Ga2InSr2 (space group P4/mbm); r2SCAN; resistivity times mean free path along worst axis: 39.0 ×10⁻¹⁶ Ω m²
AgAl5La6 (space group Cmmm); r2SCAN; resistivity times mean free path along worst axis: 30.1 ×10⁻¹⁶ Ω m²
Mg2AgGa5 (space group I4/mmm); r2SCAN; resistivity times mean free path along worst axis: 9.21 ×10⁻¹⁶ Ω m²
BCuTa4 (space group P4/mcc); r2SCAN; resistivity times mean free path along worst axis: 23.3 ×10⁻¹⁶ Ω m²
Bi2CoY6 (space group P-62m); r2SCAN+rVV10; resistivity times mean free path along worst axis: 70.2 ×10⁻¹⁶ Ω m²; spin polarisation of current: 44 %
AuBi3O7 (space group C222_1); r2SCAN; resistivity times mean free path along worst axis: 346 ×10⁻¹⁶ Ω m²
Br12Ce7Ir (space group R-3); r2SCAN+U; resistivity times mean free path along worst axis: 240 ×10⁻¹⁶ Ω m²; spin polarisation of current: -88 %
CaPd2Zn10 (space group Fmmm); r2SCAN; resistivity times mean free path along worst axis: 13.0 ×10⁻¹⁶ Ω m²
AuNb2Te4 (space group C2/m); r2SCAN+rVV10; resistivity times mean free path along worst axis: 29.0 ×10⁻¹⁶ Ω m²
Pd9TaZr2 (space group P4/mmm); r2SCAN; resistivity times mean free path along worst axis: 28.5 ×10⁻¹⁶ Ω m²; spin polarisation of current: 15 %
AgCu4La2Sn3 (space group P-4m2); r2SCAN; resistivity times mean free path along worst axis: 31.2 ×10⁻¹⁶ Ω m²
N3Sc4Zn (space group P6_3/mmc); r2SCAN; resistivity times mean free path along worst axis: 85.0 ×10⁻¹⁶ Ω m²; spin polarisation of current: 15 %
Sr6RhGa2 (space group P-62m); r2SCAN; resistivity times mean free path along worst axis: 80.0 ×10⁻¹⁶ Ω m²
Cu2LaNi3 (space group P6/mmm); r2SCAN; resistivity times mean free path along worst axis: 17.0 ×10⁻¹⁶ Ω m²
La4Pd5Cu2 (space group P2/m); r2SCAN; resistivity times mean free path along worst axis: 27.1 ×10⁻¹⁶ Ω m²
Pd5Ge (space group C2/m); r2SCAN; resistivity times mean free path along worst axis: 13.9 ×10⁻¹⁶ Ω m²
As5Cu6Mg2 (space group I4/mmm); r2SCAN; resistivity times mean free path along worst axis: 17.0 ×10⁻¹⁶ Ω m²
Ge2InSc5 (space group I4/mcm); r2SCAN; resistivity times mean free path along worst axis: 50.1 ×10⁻¹⁶ Ω m²
MgPd2Zn (space group P4/mmm); r2SCAN; resistivity times mean free path along worst axis: 14.2 ×10⁻¹⁶ Ω m²
Au5LaSi2 (space group Immm); r2SCAN; resistivity times mean free path along worst axis: 18.9 ×10⁻¹⁶ Ω m²
Ga2InSn2 (space group P4/mbm); r2SCAN; resistivity times mean free path along worst axis: 11.5 ×10⁻¹⁶ Ω m²
Ti5Pt3O (space group P63/mcm); r2SCAN; resistivity times mean free path along worst axis: 23.9 ×10⁻¹⁶ Ω m²
Ti2CBi (space group R-3m); r2SCAN; resistivity times mean free path along worst axis: 24.4 ×10⁻¹⁶ Ω m²; spin polarisation of current: -4 %
Y2Pd6Si (space group R-3m); r2SCAN; resistivity times mean free path along worst axis: 25.0 ×10⁻¹⁶ Ω m²
Ga2Sr3Zn9 (space group Immm); r2SCAN; resistivity times mean free path along worst axis: 23.1 ×10⁻¹⁶ Ω m²
GaHf3Pd12 (space group P4/mmm); r2SCAN; resistivity times mean free path along worst axis: 101 ×10⁻¹⁶ Ω m²
As3Ca2Ni4Sn (space group P-4m2); r2SCAN; resistivity times mean free path along worst axis: 15.6 ×10⁻¹⁶ Ω m²
Ni3Zr2 (space group Fdd2); r2SCAN; resistivity times mean free path along worst axis: 29.0 ×10⁻¹⁶ Ω m²
TaVMn2 (space group P4/mmm); r2SCAN; resistivity times mean free path along worst axis: 17.5 ×10⁻¹⁶ Ω m²
AgSn8Sr2 (space group P4/mmm); r2SCAN; resistivity times mean free path along worst axis: 17.1 ×10⁻¹⁶ Ω m²
LiPrGe2 (space group Pnma); r2SCAN; resistivity times mean free path along worst axis: 55.5 ×10⁻¹⁶ Ω m²
Ge3Ta4V (space group I4/mcm); r2SCAN; resistivity times mean free path along worst axis: 37.8 ×10⁻¹⁶ Ω m²